Calculated properties

gas-phase reaction BCl2(StBu) → BCl2(SH) + Me2C=CH2 by ωB97M(2)//PBE0-D3(BJ) (remark: not checked against measurements) => reaction enthalpy at 298 K 80.3 kJ/mol
m-HfO₂, Oᵢ center, charge +1, spin 1/2, about C1 symmetry, nucleus: Hf with 8 O at 2.04 to 2.77 Å, 2.77 Å from the atom with the most spin by DD-PBE0 on HSE06 geometries => net spin on the atom (in its Voronoi cell) -0.003 electrons
β-Ga₂O₃ in C2/m, no. 12, N_O-Gaᵢ complex, charge 0, on the O site with 3 Ga at 1.84 to 1.94 Å, atom: O with 3 Ga at 1.81 to 1.88 Å, 1.9 Å from the defect by r²SCAN ΔSCF (remark: such values missed their lab check) => core-level O 1s binding-energy shift (relative to the same site in the perfect crystal) -0.55 eV, core-level O 1s binding-energy shift (relative to the mean over O's sites in the perfect crystal) -0.43 eV, initial-state part of the O 1s shift (relative to the same site in the perfect crystal) -0.46 eV, final-state (screening) part of the O 1s shift (relative to the same site in the perfect crystal) -0.09 eV
cubic GaP, Mn_Ga center, most stable configuration of each charge state by DD-r²SCAN (remark: not checked against measurements) => relaxation volume (charge -1, Fermi level at the valence band top) 3.9 Å³, relaxation volume (charge -1, Fermi level at the conduction band bottom) 6.8 Å³, slope of the formation energy with tensile biaxial strain in the (001) plane (charge -1, Fermi level at the valence band top) -25 meV/%, slope of the formation energy with tensile strain under uniaxial stress along [110] (charge -1, Fermi level at the valence band top) -12 meV/%
bare Cu(111) surface, reaction Ru(chd)(CO)3 → Ru(CO)3* + chd* (Ru(chd)(CO)3 = tricarbonyl(1,3-cyclohexadiene)ruthenium), lateral cell area: 0.88 nm² by RPBE//r²SCAN+rVV10 (remark: r2SCAN+rVV10 missed its lab check on barriers; a lower path may exist; crowded by its periodic images) => transition-state energy (relative to the separated reactants) 1.44 eV, largest barrier from a minimum on the path itself 0.28 eV
atomic Si adsorbed on Si-terminated Mo5Si3(110) by RPBE//rev-vdW-DF2 (remark: the same calculation in rev-vdW-DF2 missed its lab check) => formation energy (against SiH4(g) and H2(g)) 0.18 eV
corundum (Al₂O₃), Irᵢ center, overall spin moment 0 μB when the defect charge is +1, 1 μB when it is 0 by HISS (remark: one charge is never the lowest (negative U); this method missed its lab check) => transition level above valence band (+1/0) 6.26 eV, transition level below conduction band (+1/0) 3.18 eV
an N dangling bond (backed by three Ga) near the interface of SiO2 on the polar faces of GaN, 0.8 Å into the GaN from interface 2, the N face, (000-1), of GaN against SiO2, total charge 0, reaction: N• + H2 → N-H + H by HISS + transition-state theory with a kT/h prefactor (remark: one path at one site in one model; a higher saddle may be missing; not checked against measurements) => log10 of the zero-point-corrected forward rate per second (at 125 °C) 4.3, log10 of the zero-point-corrected forward rate per second (at 400 °C) 8.0, log10 of the zero-point-corrected reverse rate per second (at 125 °C) -1.4, log10 of the zero-point-corrected reverse rate per second (at 400 °C) 4.6
diamond cubic Si, Ag_Si-Hᵢ complex, charge -1, spin 1/2, about Cs symmetry, nucleus: Si with 4 Si at 2.36 to 2.37 Å, 3.84 Å from the atom with the most spin, mean of 2 alike by HSE06 (remark: not fully relaxed; the isotropic part lacks core polarization) => isotropic ²⁹Si hyperfine coupling a -28.7 MHz, axial ²⁹Si hyperfine coupling b (A∥ = a + 2b) -4.19 MHz
pristine W(110), surface W atom (bonded to 10 W, and to O of the adsorbate; level with the adsorbate-free surface's top heavy atom; one of 2 alike) beside reacted MoOCl4 (split into Cl2Mo (on W), O (on W) and 2 × Cl (on W)), surface coverage 0.88 nm⁻² by r²SCAN ΔSCF on r²SCAN+rVV10 geometries (remark: its lab check passed, but had no case like this; other products may be lower) => core-level W 4f7/2 binding energy (from the Fermi level, calibrated to one measured line) 31.43 eV, core-level W 4f7/2 binding-energy shift (relative to the substrate's own line) 0.04 eV, initial-state part of the W 4f7/2 shift (relative to the substrate's own line) 0.20 eV, final-state (screening) part of the W 4f7/2 shift (relative to the substrate's own line) -0.16 eV
gas-phase ion-pair formation e⁻ + AsCl2(SMe) → AsCl(SMe)⁺ + Cl⁻ + e⁻ by CCSD(T)//ωB97X-D3(BJ) (remark: not checked against measurements) => thermochemical threshold energy at 0 K 7.21 eV
monoclinic As2Se3 in P21/c, Si on Se's site, on the 4e site with 2 As neighbours at a mean 2.43 Å by DD-RSH-CAM (remark: a charge may not be stable) => transition level above valence band (0/-1) 1.30 eV, transition level below conduction band (0/-1) 0.89 eV, transition level above valence band (-1/-2) 1.31 eV, transition level below conduction band (-1/-2) 0.88 eV
isolated neutral Ga–Ta atom pair, in the lowest electronic state located by scalar-relativistic r²SCAN => highest occupied orbital energy (2.4 Å apart) -4.36 eV
reaction MoO2(acac)2* + O* → MoO2(acac)* + CH3C(O)2CHC(CH3)O* on Mo(321), acac: acetylacetonate by RPBE//rev-vdW-DF2 (remark: the barrier may be far too high, as the path may not begin at the reactant's lowest pose; only an estimate, as no saddle converged) => activation barrier from the separately adsorbed reactants 2.07 eV
beryllium-doped ZrO₂, monoclinic P21/c polymorph, 3.12% cation-site substitution, 1.56% of O sites vacant as compensation, epitaxially strained to the (001) plane of the polar phase at +2% biaxial strain, in its own lowest-energy orientation, single Zr₃₁BeO₆₃ SQS by r²SCAN+rVV10 => volume per cation site 35.24 Å³, mean in-plane stress (positive if tensile) 0.9 GPa
amorphous multicomponent oxide with In, Ga and Zn cations in a mole ratio of 1:4:1, Ga atom (with a share of the trapped electrons; neighbours O at 1.86 and 1.94 Å; H at 2.15 Å; nearest metal Zn at 2.40 Å; 2.15 Å from the defect) at an O vacancy holding one H (charge -1; as H on metal; the missing O was bonded to 3 Ga; nearest metals Ga at 1.8 Å, Ga at 2.2 Å, Ga at 2.4 Å, Ga at 2.8 Å and Zn at 3.2 Å) by HSE06 on r²SCAN geometries (remark: such values missed their lab check; a learned potential made the glass; it may ionize in a larger cell; metals trap two of the electrons, and in HSE06 such forms are almost never as stable as charge +1; the sign means little, as η is near 1) => quadrupole coupling C_Q of ⁷¹Ga 45.0 MHz, field-gradient asymmetry η 0.95
amorphous Si₃N₄ with surface densities of 4.3 NH₂ and 4.3 NH per nm², reaction Ru(chd)(CO)3 → Ru(chd)(CO)2* + CO (Ru(chd)(CO)3 = tricarbonyl(1,3-cyclohexadiene)ruthenium), supercell area 1.16 nm², p_gas = 10 Pa by transition-state theory on rev-vdW-DF2//r²SCAN+rVV10 (remark: this method missed its lab check on sticking probabilities; its edge-sharing tetrahedra may be unusually reactive; one patch of a glass that a learned potential made; the slab has a lower form) => Arrhenius activation energy of the reaction from the adsorbed state (250 °C) 1.56 eV, log10 of the rate constant of the reaction from the adsorbed state in s⁻¹ (250 °C) -1.8, log10 of the reverse rate constant in s⁻¹ (250 °C) 6.3, log10 of the reaction probability per collision (250 °C) -14.0
ScAl in Pm-3m, stoichiometric crystal by RPBE + transition-state theory with r²SCAN vibrations (remark: the same calculation in r2SCAN missed its lab check on diffusion in compounds; a lower path may exist) => Arrhenius activation energy at 300 °C of the net-transport (not tracer) diffusivity of Al 2.55 eV, log10 of the net-transport (not tracer) diffusivity of Al in cm²/s at 100 °C -33.9, log10 of the net-transport (not tracer) diffusivity of Al in cm²/s at 300 °C -22.0, log10 of the net-transport (not tracer) diffusivity of Al in cm²/s at 400 °C -18.6
Si₀.₅Ge₀.₅(100)-(2×1) with one H per dimer atom, etch step (*Si)2GeF2 + HF(g) + H2O(g) → (*Si)GeF3 + *SiH + H2O(g) (HF breaking the Ge-Si back bond, with H2O as the proton's relay; once the site has reacted with 1 HF), initial bond lengths at one Ge site: Ge–F 1.74 and 1.76 Å, Ge–Si 2.39 and 2.39 Å, cell area 1.22 nm² by ωB97M-V//r²SCAN+rVV10 (remark: r2SCAN+rVV10 missed its lab check on barriers; a lower path may exist; one random arrangement of the alloy) => activation barrier (from the adsorbed state) 2.22 eV, transition-state energy (relative to the separated reactants) 1.26 eV, reverse barrier (from the adsorbed products) 1.70 eV
gas-phase dissociative electron attachment e⁻ + SiH3(iPr-amd) → SiH2(iPr-amd)⁻ (rearranged) + H, iPr-amd: N,N'-diisopropylacetamidinato by PBE0-D3(BJ)//ωB97X-D3(BJ) (remark: not checked against measurements) => thermochemical threshold energy at 0 K 2.27 eV
gaseous B(CF3)3, name: tris(trifluoromethyl)borane by ωB97M-V//ωB97X-D3(BJ) (remark: not checked against measurements) => vertical electron affinity 2.09 eV, adiabatic electron affinity 2.63 eV, anion vertical detachment energy 3.12 eV
gaseous SiH2I by ωB97M-V//ωB97X-D3(BJ) => ground-state spin multiplicity 2
Hf(NMe2)4 adsorbed on 4H-SiC(0001), with one H on each top Si atom, coverage 1.02 per nm², intact by RPBE-D3//r²SCAN+rVV10 (remark: not checked against measurements) => adsorption energy (negative if bound) -0.64 eV
gaseous RuCpCl(CO), name: carbonylchloro(cyclopentadienyl)ruthenium by ωB97M-V//ωB97X-D3(BJ) (remark: not checked against measurements) => vertical ionization energy 8.15 eV, adiabatic ionization energy 7.86 eV, vertical electron affinity 1.37 eV, adiabatic electron affinity 1.76 eV, anion vertical detachment energy 2.05 eV